Ge-doped GaAs (F-43m, 6.25% of As sites substituted, 1.4×10²¹ cm⁻³) (neutral dopants arranged periodically, fixed undoped r2SCAN cell, without spin-orbit interaction) was studied in LAK on r²SCAN geometries (remark: the same calculation in HSE06 missed its lab check), where its optical band gap widening equals 0.511 eV, its hole optical mass equals 0.439 m0 and its unscreened Drude plasma energy equals 2.08 eV.
Within TASK on r²SCAN geometries, ZnO (P63mc) with Y on 6.25% of the Zn sites (2.6×10²¹ cm⁻³) (periodic array of neutral dopants, at the undoped r2SCAN lattice, no spin-orbit coupling) (remark: the same calculation in HSE06 missed its lab check) is found to have an optical bandgap increase with E$_{F}$ raised rigidly in the undoped host bands to give the same electron count of 1.948 eV, an optical effective mass of the undoped host in the rigid-band approximation at the same electron concentration of 0.559 m0 and an unscreened plasma energy of the undoped host in the rigid-band approximation at the same electron concentration of 2.55 eV.
aluminum-doped germanium (Fd-3m) with a substitutional dopant concentration of 3.4×10²⁰ cm⁻³ (0.781 at.%) (periodic arrangement of neutral dopant atoms, undoped bulk r2SCAN cell dimensions, without spin-orbit coupling, E$_{CBM}$ evaluated at L) was studied in LAK on r²SCAN geometries (remark: the same calculation in HSE06 missed its lab check), where its optical band gap widening equals 0.386 eV, its hole optical mass equals 0.282 m0 and its unscreened Drude plasma energy equals 1.29 eV.
Within TASK on r²SCAN geometries, GaN:O (P63mc, [O] = 1.2×10²¹ cm⁻³, 2.78% of N sites) (neutral dopants arranged periodically, fixed undoped r2SCAN cell, without spin-orbit interaction) (remark: the same calculation in HSE06 missed its lab check) is found to have an optical bandgap increase with E$_{F}$ raised rigidly in the undoped host bands to give the same electron count of 1.516 eV, an optical effective mass of the undoped host in the rigid-band approximation at the same electron concentration of 0.445 m0 and an unscreened plasma energy of the undoped host in the rigid-band approximation at the same electron concentration of 1.95 eV.
Within LAK on r²SCAN geometries, crystalline InGaZnO$_{4}$ (R3m) containing 7.7×10²⁰ cm⁻³ of substitutional Hf on 6.25% of the Zn positions (gallium and zinc occupying different crystal layers, neutral dopant superlattice, r2SCAN cell parameters of the undoped host, SOC excluded) (remark: the same calculation in HSE06 missed its lab check) is found to have an optical bandgap increase with E$_{F}$ raised rigidly in the undoped host bands to give the same electron count of 1.409 eV, an optical effective mass of the undoped host in the rigid-band approximation at the same electron concentration of 0.497 m0 and an unscreened plasma energy of the undoped host in the rigid-band approximation at the same electron concentration of 2.06 eV.
Within r2SCAN, Te-doped InAs (F-43m, 6.25% of As sites substituted, 1.1×10²¹ cm⁻³) (non-SOC calculation, ordered array of charge-neutral dopants, undoped r2SCAN+rVV10 cell parameters) (remark: the same calculation in HSE06 missed its lab check; the sampled k-points may miss some valleys) is found to have an optical gap widening in a charged cell of the undoped host with as many extra electrons and a uniform positive background of 1.555 eV, an optical effective mass of the undoped host with the same number of electrons added in a jellium background of 0.256 m0 and an unscreened Drude plasma energy with the dopants replaced by jellium at the same free-electron density of 2.45 eV.
As-site-doped InAs (F-43m) with 6.6×10²⁰ Te atoms per cm³ (3.7% of that sublattice) (non-SOC calculation, ordered array of charge-neutral dopants, undoped r2SCAN+rVV10 cell parameters) was studied in HSE06 on r²SCAN geometries (remark: this method missed its lab check), where its optical bandgap increase with E$_{F}$ raised rigidly in the undoped host bands to give the same electron count equals 1.514 eV, its optical effective mass of the undoped host in the rigid-band approximation at the same electron concentration equals 0.233 m0 and its unscreened plasma energy of the undoped host in the rigid-band approximation at the same electron concentration equals 1.97 eV.
GaAs (F-43m) with Be on 3.12% of the Ga sites (6.9×10²⁰ cm⁻³) (periodic array of neutral dopants, at the undoped r2SCAN lattice, no spin-orbit coupling) was studied in r2SCAN (remark: the same calculation in HSE06 missed its lab check), where its optical band gap widening equals 0.444 eV, its hole optical mass equals 0.415 m0 and its unscreened Drude plasma energy equals 1.51 eV.
As-site-doped GaAs (F-43m) with 8.1×10²⁰ C atoms per cm³ (3.7% of that sublattice) (neutral dopants arranged periodically, fixed undoped r2SCAN cell, without spin-orbit interaction) was studied in TASK on r²SCAN geometries (remark: the same calculation in HSE06 missed its lab check), where its optical band gap widening equals 0.144 eV, its hole optical mass equals 0.417 m0 and its unscreened Drude plasma energy equals 1.64 eV.
Within LAK on r²SCAN geometries, Zr-doped In$_{2}$O$_{3}$ (Ia-3, 9.5×10²⁰ cm⁻³, 3.12% of In sites substituted) (uncharged dopants in a regular array, each next to 6 oxygen atoms, r2SCAN lattice as before doping, point symmetry 2 at the dopant, SOC ignored) (remark: the same calculation in HSE06 missed its lab check; another form is close in energy, and other methods may prefer it) is found to have an optical bandgap increase with E$_{F}$ raised rigidly in the undoped host bands to give the same electron count of 1.184 eV, an optical effective mass of the undoped host in the rigid-band approximation at the same electron concentration of 0.392 m0 and an unscreened plasma energy of the undoped host in the rigid-band approximation at the same electron concentration of 1.83 eV.
Within LAK on r²SCAN geometries, ZnO (P63mc) with Ge on 2.08% of the Zn sites (8.8×10²⁰ cm⁻³) (periodic array of neutral dopants, at the undoped r2SCAN lattice, no spin-orbit coupling) (remark: the same calculation in HSE06 missed its lab check) is found to have an optical bandgap increase with E$_{F}$ raised rigidly in the undoped host bands to give the same electron count of 1.615 eV, an optical effective mass of the undoped host in the rigid-band approximation at the same electron concentration of 0.520 m0 and an unscreened plasma energy of the undoped host in the rigid-band approximation at the same electron concentration of 2.16 eV.
Within TASK on r²SCAN geometries, β-Ga2O3 (C2/m) with Cl on 1.67% of the O sites (9.5×10²⁰ cm⁻³) (periodic array of neutral dopants, site beside 3 Ga (1 of them tetrahedral), at the undoped r2SCAN lattice, no spin-orbit coupling) (remark: the same calculation in HSE06 missed its lab check) is found to have an optical bandgap increase with E$_{F}$ raised rigidly in the undoped host bands to give the same electron count of 0.982 eV, an optical effective mass of the undoped host in the rigid-band approximation at the same electron concentration of 0.438 m0 and an unscreened plasma energy of the undoped host in the rigid-band approximation at the same electron concentration of 1.73 eV.
hexagonal GaN (P63mc) in which Si substitutes for 1.39% of the Ga (dopant concentration 6.1×10²⁰ cm⁻³) (neutral dopants arranged periodically, fixed undoped r2SCAN cell, without spin-orbit interaction) was studied in LAK on r²SCAN geometries (remark: the same calculation in HSE06 missed its lab check), where its optical bandgap increase with E$_{F}$ raised rigidly in the undoped host bands to give the same electron count equals 1.049 eV, its optical effective mass of the undoped host in the rigid-band approximation at the same electron concentration equals 0.373 m0 and its unscreened plasma energy of the undoped host in the rigid-band approximation at the same electron concentration equals 1.50 eV.
Within HSE06 on r²SCAN geometries, In-site-doped InAs (F-43m) with 5.6×10²⁰ Zn atoms per cm³ (3.12% of that sublattice) (non-SOC calculation, ordered array of charge-neutral dopants, undoped r2SCAN+rVV10 cell parameters) (remark: this method missed its lab check) is found to have an optical bandgap increase with E$_{F}$ lowered rigidly in the undoped host bands to give the same hole count of 0.387 eV, a Drude effective mass for an equal density of holes in the rigid bands of the undoped host of 0.450 m0 and a bare plasma energy for the same number of holes in the rigid bands of the undoped host of 1.30 eV.
Within TASK on r²SCAN geometries, arsenic-doped germanium (Fd-3m) with a substitutional dopant concentration of 8.1×10²⁰ cm⁻³ (1.85 at.%) (periodic arrangement of neutral dopant atoms, undoped bulk r2SCAN cell dimensions, without spin-orbit coupling, E$_{CBM}$ evaluated at L) (remark: the same calculation in HSE06 missed its lab check) is found to have an optical bandgap increase with E$_{F}$ raised rigidly in the undoped host bands to give the same electron count of 0.584 eV, an optical effective mass of the undoped host in the rigid-band approximation at the same electron concentration of 0.171 m0 and an unscreened plasma energy of the undoped host in the rigid-band approximation at the same electron concentration of 2.56 eV.
In-site-doped InAs (F-43m) with 6.6×10²⁰ Mg atoms per cm³ (3.7% of that sublattice) (non-SOC calculation, ordered array of charge-neutral dopants, undoped r2SCAN+rVV10 cell parameters) was studied in LAK on r²SCAN geometries (remark: the same calculation in HSE06 missed its lab check), where its optical band gap widening equals 0.436 eV, its hole optical mass equals 0.513 m0 and its unscreened Drude plasma energy equals 1.33 eV.
crystalline InGaZnO$_{4}$ (R3m) containing 7.7×10²⁰ cm⁻³ of substitutional Ta on 6.25% of the Ga positions (gallium and zinc occupying different crystal layers, neutral dopant superlattice, r2SCAN cell parameters of the undoped host, SOC excluded) was studied in TASK on r²SCAN geometries (remark: the same calculation in HSE06 missed its lab check), where its optical bandgap increase with E$_{F}$ raised rigidly in the undoped host bands to give the same electron count equals 1.362 eV, its optical effective mass of the undoped host in the rigid-band approximation at the same electron concentration equals 0.507 m0 and its unscreened plasma energy of the undoped host in the rigid-band approximation at the same electron concentration equals 2.04 eV.
Within r2SCAN, antimony-doped germanium (Fd-3m) with a substitutional dopant concentration of 3.4×10²⁰ cm⁻³ (0.781 at.%) (periodic arrangement of neutral dopant atoms, undoped bulk r2SCAN cell dimensions, without spin-orbit coupling, E$_{CBM}$ evaluated at L) (remark: the same calculation in HSE06 missed its lab check; the sampled k-points may miss some valleys) is found to have an optical gap widening in a charged cell of the undoped host with as many extra electrons and a uniform positive background of 0.370 eV, an optical effective mass of the undoped host with the same number of electrons added in a jellium background of 0.145 m0 and an unscreened Drude plasma energy with the dopants replaced by jellium at the same free-electron density of 1.80 eV.
Ge (Fd-3m) with Sb on 1.56% of the Ge sites (6.8×10²⁰ cm⁻³) (periodic array of neutral dopants, at the undoped r2SCAN lattice, no spin-orbit coupling, conduction band edge taken at L) was studied in TASK on r²SCAN geometries (remark: the same calculation in HSE06 missed its lab check; the sampled k-points may miss some valleys), where its optical gap widening in a charged cell of the undoped host with as many extra electrons and a uniform positive background equals 0.530 eV, its optical effective mass of the undoped host with the same number of electrons added in a jellium background equals 0.166 m0 and its unscreened Drude plasma energy with the dopants replaced by jellium at the same free-electron density equals 2.38 eV.
Within r2SCAN, Ga-site-doped GaAs (F-43m) with 3.4×10²⁰ Sn atoms per cm³ (1.56% of that sublattice) (neutral dopants arranged periodically, fixed undoped r2SCAN cell, without spin-orbit interaction) (remark: the same calculation in HSE06 missed its lab check; the sampled k-points may miss some valleys) is found to have an optical gap widening in a charged cell of the undoped host with as many extra electrons and a uniform positive background of 0.663 eV, an optical effective mass of the undoped host with the same number of electrons added in a jellium background of 0.176 m0 and an unscreened Drude plasma energy with the dopants replaced by jellium at the same free-electron density of 1.64 eV.
crystalline InGaZnO$_{4}$ (R3m) containing 4.9×10²⁰ cm⁻³ of substitutional Al on 4% of the Zn positions (gallium and zinc occupying different crystal layers, neutral dopant superlattice, r2SCAN cell parameters of the undoped host, SOC excluded) was studied in r2SCAN (remark: the same calculation in HSE06 missed its lab check), where its optical bandgap increase with E$_{F}$ raised rigidly in the undoped host bands to give the same electron count equals 0.794 eV, its optical effective mass of the undoped host in the rigid-band approximation at the same electron concentration equals 0.354 m0 and its unscreened plasma energy of the undoped host in the rigid-band approximation at the same electron concentration equals 1.38 eV.
ZnO (P63mc) with Y on 2.78% of the Zn sites (1.2×10²¹ cm⁻³) (periodic array of neutral dopants, at the undoped r2SCAN lattice, no spin-orbit coupling) was studied in r2SCAN (remark: the same calculation in HSE06 missed its lab check), where its optical bandgap increase with E$_{F}$ raised rigidly in the undoped host bands to give the same electron count equals 1.353 eV, its optical effective mass of the undoped host in the rigid-band approximation at the same electron concentration equals 0.470 m0 and its unscreened plasma energy of the undoped host in the rigid-band approximation at the same electron concentration equals 1.86 eV.
Within HSE06 on r²SCAN geometries, Cl-doped β-Ga$_{2}$O$_{3}$ (C2/m, 5.56% of O sites substituted, 3.2×10²¹ cm⁻³) (periodic array of neutral dopants, site beside 3 Ga (1 of them tetrahedral), at the undoped r2SCAN lattice, no spin-orbit coupling) (remark: this method missed its lab check) is found to have an optical bandgap increase with E$_{F}$ raised rigidly in the undoped host bands to give the same electron count of 1.958 eV, an optical effective mass of the undoped host in the rigid-band approximation at the same electron concentration of 0.564 m0 and an unscreened plasma energy of the undoped host in the rigid-band approximation at the same electron concentration of 2.78 eV.
GaN (P63mc) with Te on 2.78% of the N sites (1.2×10²¹ cm⁻³) (periodic array of neutral dopants, at the undoped r2SCAN lattice, no spin-orbit coupling) was studied in LAK on r²SCAN geometries (remark: the same calculation in HSE06 missed its lab check), where its optical bandgap increase with E$_{F}$ raised rigidly in the undoped host bands to give the same electron count equals 1.488 eV, its optical effective mass of the undoped host in the rigid-band approximation at the same electron concentration equals 0.460 m0 and its unscreened plasma energy of the undoped host in the rigid-band approximation at the same electron concentration equals 1.91 eV.